{"formula": "KPb2Br5", "sg": "P21/c", "xc": "r2SCAN+rVV10", "occupied Br 4p band center relative to the valence band maximum [eV]": -1.55}
{"formula": "tetragonal BaCe2ZnS5", "sg": "#140", "xc": "r²SCAN", "occupied Zn 3d band center relative to the valence band maximum [eV]": -7.57, "S 3p electron count per atom (filled states)": 4.9, "occupied S 3p band center relative to the valence band maximum [eV]": -3.12}
{"formula": "orthorhombic RbLaCdSe3", "sg": "#63", "xc": "r2SCAN+rVV10", "occupied Cd 4d band center relative to the valence band maximum [eV]": -7.87, "Se 4p electron count per atom (filled states)": 4.9, "occupied Se 4p band center relative to the valence band maximum [eV]": -1.30}
{"formula": "GeSeS", "sg": "Pmm2", "xc": "r2SCAN+rVV10", "occupied S 3p band center relative to the valence band maximum [eV]": -3.61}